Simulation summary

BaNi2P2 (space group #139) | vdW-DF3-opt1 | theoretical band gap E_g: 0.00 eV [expt.: band gap 0 eV (122 type, a metal, no gap)]
SrMgPdSnGe (space group #20) | HISS | density of states within about 0.4 eV of the Fermi energy: 0.312 states/eV per atom | ΔH_mix relative to SrMgPdGe2 (I-4m2) and SrMgPdSn2 (I-4m2): 5.279 meV per atom